Calculated properties

| compound | symmetry | system | functional | volume [A^3/atom] |
|---|---|---|---|---|
| Ta3VO8 | P2/m | +1% biaxial strain in the (001) plane | CHGNet 0.3.0 (machine-learned potential) | 12.2 |
| Ta4WVC6 | P3m1 | - | PET-OMAD-S (machine-learned potential) | 10.5 |